Calculated properties

DFT-HSE06 run on CsInBr3 in P-1, (010)-oriented surface, 22.5 Å thick finished: theoretical E_gap = 3.68 eV
DFT-PBEsol run on Y16Sc3Al5O36 in P1 finished: theoretical E_gap = 3.91 eV
PBEsol+DMFT run on Y3IrNi2Al3 in P-62m finished: theoretical E_gap = 0.00 eV
BEEF-vdW run on Rh5Cu in C2/m finished: theoretical E_gap = 0.00 eV
DFT-HSE06 run on InGaAsSb in P2221, (110)-oriented surface, 13.0 Å thick finished: theoretical E_gap = 1.12 eV
vdW-DF-cx run on CaAg4Zn2 in I4/mmm, (100) surface, 10.4 Å film finished: theoretical E_gap = 0.00 eV
MGGAC run on Pd6Ag2B in Fm-3m, (111)-oriented surface, 18.5 Å thick finished: theoretical E_gap = 0.00 eV
DFT-HSE06 run on RbKCaH4 in I4mm, (100)-oriented surface, 11.0 Å thick finished: theoretical E_gap = 3.95 eV
r2SCAN+D3(BJ)-ATM+SOC run on Y2Zr2N3 in C2/m finished: theoretical E_gap = 0.00 eV
HSE12s run on Zr2Zn3 in Fdd2 finished: theoretical E_gap = 0.00 eV
HLE17 run on Hf2Co2Au in P4/mbm finished: theoretical E_gap = 0.00 eV
DFT-HSE06 run on Sr2ZnP2 in Ibam finished: theoretical E_gap = 1.42 eV
DFT-r2SCAN run on Cu4PtAg4 in I4/mmm finished: theoretical E_gap = 0.00 eV
DFT-HSE06 run on V2RhPd2 in I4/mmm, (001)-oriented surface, 9.4 Å thick finished: theoretical E_gap = 0.00 eV
DFT-HSE06 run on beta-TaNO, (100)-oriented surface, 14.7 Å thick finished: theoretical E_gap = 2.73 eV; vs measured: bulk TaNO (P21/c): band gap 2.5 eV
DFT-HSE06 run on Ta4Al2CN in P-3m1, (11-20)-oriented surface, 7.5 Å thick finished: theoretical E_gap = 0.00 eV